compound & space group & system & functional & remark & result \\
\hline
hexagonal InScS$_2$ & #194 & - & DD-RSH-CAM with spin-orbit coupling & - & calculated band gap 0.95 eV \\
orthorhombic Al$_{10}$Fe$_2$Dy & #63 & - & r²SCAN & 4f moments left out; the magnetic order is undecided & largest atomic magnetic moment 0.82 μ_B; saturation magnetisation μ_0M_s 0.00 T; magnitude of the spin polarisation of the Fermi-level density of states 0.00 %; energy advantage of parallel spin alignment over the best alternative arrangement -5 meV per magnetic atom \\
rhombohedral MoGaF$_6$ & #148 & - & the RPA on the spins' coupling (on r2SCAN+U's orbitals) & too small to rank the orders & RPA energy gain of ferromagnetic over antiparallel alignment -1 meV per magnetic atom \\
trigonal Ru$_2$BiO$_6$ & #162 & j: 0.31, double counting: following, bands: pbesol, kelvin: 600 & PBEsol+DMFT at 600 K with J = 0.31 eV, paramagnetic & - & paramagnetic DMFT band gap 0.0 eV; DFT+DMFT mass enhancement factor 1.70; γ$_{DMFT}$ per f.u. 44.0 mJ/(mol K²); largest long-lived local moment along one axis in paramagnetic DMFT 0.70 μ_B; largest instantaneous local magnetic moment along one axis from DMFT 1.69 μ_B \\